CoNiZnSn intermetallic (P4mm, #99) (-1.2% isotropic strain within the (001) plane) was studied in GGA-PBEsol, where its DOS within ~0.2 eV of E$_F$ equals 0.555 states/eV per atom, its spin polarization around the Fermi energy equals 0.09 % and its maximum atom-resolved spin moment equals 0.675 μ_B. Mg$_3$ZnTe$_4$ (magnesium zinc telluride) (P$\bar{4}$3m, #215) was studied in r²SCAN, where its mass density equals 4.155 g/cm^3, its average distance from each atom to its closest neighbor equals 2.720 Å, its a-axis lattice constant equals 6.377 Å and its average Mg-site bond length (4 nearest neighbors) equals 2.790 Å.